amorphous SiO₂ film surface with an areal OH density of 4.1/nm², inhibitor layer of (dimethylamino)dimethyl(3,3,3-trifluoropropyl)silane (bound by SiMe2(C2H4CF3)(NMe2) + H* → SiC5H10F3* + C2H7N), supercell area 1.45 nm², surface density 0.7 molecules per nm² / r2SCAN+rVV10 (remark: one patch of a glass that a learned potential made; the slab has a lower form) / slab HOMO energy vs. vacuum -7.47 eV / E_LUMO of the slab relative to E_vac -1.84 eV